Relaxed structures from a DFT study of Ta on Ag's site at the 1/2⟨110⟩ edge dislocation in Ag (Fm-3m)

They can include metastable forms and reference structures, such as a clean host or a free molecule. Learned potentials proposed many of the starting structures, and made any amorphous part.

The defect in the perfect supercell (Ag287Ta), relaxed in PBEsol with the first 48 atoms held:
288
Lattice="22.9323 0 0 11.4661 21.0646 0 0 0 9.93" pbc="T T T"
Ag 5.733 7.022 0
Ag 8.6 7.022 0
Ag 11.466 7.022 0
Ag 14.333 7.022 0
Ag 10.033 2.341 0.828
Ag 18.633 9.362 0.828
Ag 21.499 9.362 0.828
Ag 24.366 9.362 0.828
Ag 21.499 16.384 0.828
Ag 8.6 4.681 1.655
Ag 11.466 4.681 1.655
Ag 20.066 11.703 1.655
Ag 22.932 11.703 1.655
Ag 10.033 0 2.483
Ag 7.166 7.022 2.483
Ag 10.033 7.022 2.483
Ag 12.899 7.022 2.483
Ag 21.499 14.043 2.483
Ag 17.199 9.362 3.31
Ag 20.066 9.362 3.31
Ag 22.932 9.362 3.31
Ag 25.799 9.362 3.31
Ag 10.033 4.681 4.138
Ag 21.499 11.703 4.138
Ag 5.733 7.022 4.965
Ag 8.6 7.022 4.965
Ag 11.466 7.022 4.965
Ag 14.333 7.022 4.965
Ag 10.033 2.341 5.793
Ag 18.633 9.362 5.793
Ag 21.499 9.362 5.793
Ag 24.366 9.362 5.793
Ag 21.499 16.384 5.793
Ag 8.6 4.681 6.62
Ag 11.466 4.681 6.62
Ag 20.066 11.703 6.62
Ag 22.932 11.703 6.62
Ag 10.033 0 7.448
Ag 7.166 7.022 7.448
Ag 10.033 7.022 7.448
Ag 12.899 7.022 7.448
Ag 21.499 14.043 7.448
Ag 17.199 9.362 8.275
Ag 20.066 9.362 8.275
Ag 22.932 9.362 8.275
Ag 25.799 9.362 8.275
Ag 10.033 4.681 9.103
Ag 21.499 11.703 9.103
Ag 2.866 -0.001 0.002
Ag 8.599 0.001 0.001
Ag 11.466 0 0
Ag 14.334 -0.002 0
Ag 17.199 -0.002 0.005
Ag 20.066 7.021 0
Ag 22.932 7.021 0.001
Ag 8.602 14.047 0.001
Ag 11.466 14.046 0.001
Ag 17.202 14.044 0
Ag 20.067 14.043 -0.001
Ag 22.933 14.043 0
Ag 25.798 14.043 0.001
Ag 11.461 21.059 0.003
Ag 31.538 21.055 0.004
Ag 1.436 2.344 0.831
Ag 4.3 2.34 0.827
Ag 7.166 2.34 0.828
Ag 12.9 2.339 0.829
Ag 15.764 2.34 0.828
Ag 18.628 2.344 0.831
Ag 21.497 2.341 0.827
Ag 7.167 9.364 0.828
Ag 10.033 9.364 0.828
Ag 12.899 9.364 0.827
Ag 15.768 9.359 0.827
Ag 27.23 9.359 0.828
Ag 10.034 16.394 0.815
Ag 12.908 16.38 0.827
Ag 15.767 16.384 0.826
Ag 18.635 16.384 0.827
Ag 24.365 16.384 0.829
Ag 27.233 16.384 0.827
Ag 30.092 16.378 0.828
Ag 11.462 18.726 1.649
Ag 14.335 18.724 1.647
Ag 28.665 18.722 1.647
Ag 31.546 18.722 1.648
Ag 2.87 4.687 1.656
Ag 5.733 4.679 1.655
Ag 14.332 4.679 1.656
Ag 17.194 4.686 1.658
Ag 20.065 4.679 1.656
Ag 22.931 4.679 1.657
Ag 8.601 11.706 1.655
Ag 11.467 11.706 1.656
Ag 14.335 11.701 1.653
Ag 17.199 11.704 1.654
Ag 25.799 11.704 1.655
Ag 28.664 11.701 1.654
Ag 17.199 18.725 1.658
Ag 20.065 18.725 1.655
Ag 22.933 18.724 1.655
Ag 25.8 18.723 1.659
Ag 1.433 -0.002 2.486
Ag 4.301 0.001 2.482
Ag 7.166 0.001 2.482
Ag 12.9 0 2.483
Ag 15.764 0 2.484
Ag 18.634 -0.002 2.486
Ag 21.499 0.006 2.493
Ag 4.302 7.024 2.484
Ag 15.764 7.023 2.485
Ag 18.633 7.021 2.482
Ag 21.498 7.024 2.48
Ag 24.365 7.022 2.482
Ag 10.034 14.042 2.487
Ag 12.901 14.044 2.482
Ag 15.766 14.046 2.481
Ag 18.634 14.044 2.481
Ag 24.365 14.044 2.482
Ag 27.233 14.045 2.482
Ag 30.097 14.042 2.483
Ag 2.867 2.341 3.309
Ag 5.733 2.341 3.312
Ag 8.599 2.341 3.311
Ag 11.466 2.342 3.311
Ag 14.332 2.34 3.313
Ag 17.199 2.338 3.31
Ag 20.064 2.341 3.312
Ag 22.932 2.339 3.312
Ag 5.733 9.363 3.311
Ag 8.599 9.362 3.309
Ag 11.466 9.362 3.309
Ag 14.332 9.364 3.311
Ag 11.466 16.386 3.303
Ag 14.332 16.386 3.31
Ag 17.2 16.385 3.308
Ag 20.067 16.384 3.312
Ag 22.933 16.383 3.311
Ag 25.798 16.384 3.31
Ag 28.664 16.384 3.312
Ag 31.532 16.385 3.305
Ag 4.3 4.68 4.139
Ag 7.167 4.682 4.139
Ag 12.899 4.682 4.139
Ag 15.766 4.679 4.14
Ag 18.631 4.681 4.138
Ag 21.498 4.687 4.135
Ag 24.365 4.682 4.137
Ag 7.167 11.702 4.139
Ag 10.034 11.697 4.14
Ag 12.901 11.703 4.137
Ag 15.766 11.706 4.136
Ag 18.633 11.702 4.137
Ag 24.365 11.702 4.136
Ag 27.232 11.704 4.136
Ag 12.905 18.725 4.139
Ag 15.764 18.725 4.137
Ag 18.633 18.724 4.137
Ag 21.499 18.724 4.138
Ag 24.365 18.724 4.138
Ag 27.234 18.724 4.138
Ag 30.093 18.724 4.136
Ag 32.965 18.724 4.138
Ag 0 -0.001 4.97
Ag 2.867 0 4.963
Ag 5.734 0 4.965
Ag 8.599 0.001 4.965
Ag 11.466 0 4.964
Ag 14.332 -0.001 4.968
Ag 20.066 -0.002 4.972
Ag 17.2 7.02 4.965
Ag 20.066 7.022 4.966
Ag 22.933 7.022 4.966
Ag 25.799 7.021 4.964
Ag 8.6 14.045 4.963
Ag 11.468 14.043 4.964
Ag 14.333 14.046 4.966
Ag 17.2 14.044 4.962
Ag 20.066 14.043 4.965
Ag 22.933 14.043 4.965
Ag 25.799 14.043 4.964
Ag 28.665 14.043 4.967
Ag 28.666 21.062 4.965
Ag 1.435 2.342 5.792
Ag 4.299 2.339 5.793
Ag 7.167 2.34 5.794
Ag 12.898 2.34 5.794
Ag 15.766 2.338 5.795
Ag 18.631 2.34 5.793
Ag 21.498 2.342 5.788
Ag 7.167 9.361 5.793
Ag 10.034 9.36 5.795
Ag 12.9 9.363 5.793
Ag 15.768 9.361 5.79
Ag 27.23 9.36 5.791
Ag 10.033 16.378 5.782
Ag 12.898 16.386 5.789
Ag 15.768 16.384 5.791
Ag 18.632 16.384 5.792
Ag 24.366 16.383 5.794
Ag 27.231 16.383 5.794
Ag 30.098 16.386 5.789
Ag 2.868 4.683 6.621
Ag 5.733 4.68 6.62
Ag 14.333 4.68 6.621
Ag 17.197 4.683 6.623
Ag 20.065 4.678 6.619
Ag 22.931 4.678 6.62
Ag 8.601 11.705 6.618
Ag 11.467 11.705 6.619
Ag 14.338 11.698 6.617
Ag 17.2 11.705 6.619
Ag 25.799 11.705 6.62
Ag 28.662 11.697 6.619
Ag 11.452 18.726 6.627
Ag 14.333 18.726 6.628
Ag 17.198 18.725 6.616
Ag 20.065 18.725 6.621
Ag 22.933 18.724 6.621
Ag 25.799 18.723 6.617
Ag 28.663 18.725 6.628
Ag 31.536 18.723 6.626
Ag 1.439 0.006 7.447
Ag 4.299 0 7.448
Ag 7.167 0 7.447
Ag 12.897 0 7.449
Ag 15.765 0 7.449
Ag 18.624 0.004 7.449
Ag 4.302 7.025 7.447
Ag 15.764 7.025 7.448
Ag 18.633 7.02 7.448
Ag 21.499 7.02 7.447
Ag 24.365 7.02 7.447
Ag 10.034 14.043 7.448
Ag 12.904 14.04 7.444
Ag 15.768 14.044 7.447
Ag 18.632 14.045 7.446
Ag 24.366 14.045 7.447
Ag 27.232 14.045 7.449
Ag 30.096 14.04 7.445
Ag 32.964 21.055 7.461
Ag 2.867 2.342 8.277
Ag 5.734 2.341 8.274
Ag 8.599 2.341 8.276
Ag 11.465 2.341 8.276
Ag 14.33 2.34 8.275
Ag 17.197 2.342 8.278
Ag 20.066 2.338 8.274
Ag 22.93 2.337 8.274
Ag 5.735 9.365 8.277
Ag 8.6 9.364 8.274
Ag 11.466 9.363 8.275
Ag 14.332 9.365 8.276
Ag 11.46 16.394 8.271
Ag 14.332 16.386 8.271
Ag 17.198 16.386 8.275
Ag 20.066 16.384 8.275
Ag 22.933 16.383 8.275
Ag 25.799 16.384 8.278
Ag 28.665 16.385 8.273
Ag 31.537 16.39 8.272
Ag 4.301 4.683 9.102
Ag 7.167 4.681 9.102
Ag 12.898 4.681 9.103
Ag 15.763 4.682 9.104
Ag 18.633 4.677 9.104
Ag 21.499 4.683 9.103
Ag 24.364 4.678 9.102
Ag 7.168 11.707 9.103
Ag 10.033 11.701 9.102
Ag 12.899 11.707 9.102
Ag 15.768 11.702 9.101
Ag 18.634 11.703 9.102
Ag 24.365 11.702 9.103
Ag 27.231 11.701 9.103
Ag 12.886 18.725 9.103
Ag 15.774 18.725 9.102
Ag 18.635 18.725 9.101
Ag 21.499 18.724 9.103
Ag 24.363 18.724 9.104
Ag 27.224 18.724 9.103
Ag 30.112 18.723 9.102
Ta 32.965 18.724 9.102
Ag 5.732 0 9.927
Ag 17.201 7.019 9.929
Ag 25.797 7.019 9.928
Ag 14.335 14.042 9.927
Ag 28.665 14.042 9.928
